DFT results

amorphous SiO2 surface at a coverage of 4.1 OH per nm², surface O atom (bonded to Si, and to Ge of the adsorbate; 0.3 Å below the adsorbate-free surface's top heavy atom; one of 2 alike) beside the adsorbed product of the step O-H* + O-GeI3* → (O)2GeI2* + HI (earlier: GeI4 binds at O-H and loses I as HI), θ = 0.69 nm⁻² | r2SCAN+rVV10 (remark: one small patch, and a learned potential made the glass; the surface is metastable, as it has a lower form; the product may have lower forms) | interatomic distance between bonded O and Si atoms 1.63 Å | distance from surface O to the bonded Ge atom of the adsorbate 1.76 Å